DFT results

Formula; Space group; Functional; Elongation of the Wulff shape; Wulff shape flatness; Proportion of the equilibrium particle surface occupied by the dominant facet type [%]; Average surface energy of the equilibrium crystal shape [J/m2]; Sphericity of the Wulff shape
monoclinic CsNb30C15O6; C2/m; r²SCAN; 1.02; 9.5; 84; 0.57; 0.44